adsorbed layer of atomic nitrogen on the Ni/Si-terminated NiSi(010) surface, axes b < a < c, 10.4 N atoms/nm² by r2SCAN+rVV10 on rescaled rev-vdW-DF2 geometries (remark: the same calculation in rev-vdW-DF2 missed its lab check on pure metals) => mean adsorption energy per N atom (N taken from gaseous NH3 minus 3/2 H2, negative if exothermic) 0.18 eV
atomic N overlayer on stepped Mo(321), 5.4 N atoms/nm² by rev-vdW-DF2 (remark: this method missed its lab check on pure metals) => mean adsorption energy per N atom (N taken from gaseous NH3 minus 3/2 H2, negative if exothermic) -0.98 eV
adsorbed layer of atomic nitrogen on the Si/Ti-terminated TiSi(210) surface, axes b < c < a, 5.1 N atoms/nm² by BEEF-vdW on rescaled rev-vdW-DF2 geometries (remark: the same calculation in rev-vdW-DF2 missed its lab check on pure metals) => mean adsorption energy per N atom (N taken from gaseous NH3 minus 3/2 H2, negative if exothermic) -0.15 eV
atomic N adlayer on the Si-terminated TaSi2(10-12) surface, 4.9 N atoms/nm² by rev-vdW-DF2 (remark: this method missed its lab check on pure metals) => mean adsorption energy per N atom (N taken from gaseous NH3 minus 3/2 H2, negative if exothermic) -0.31 eV
atomic N adlayer on the Si-terminated NbSi2(10-12) surface, 9.8 N atoms/nm² by rev-vdW-DF2 (remark: this method missed its lab check on pure metals; the layer reconstructs the surface, and other reconstructions may be lower) => mean adsorption energy per N atom (N taken from gaseous NH3 minus 3/2 H2, negative if exothermic) 0.01 eV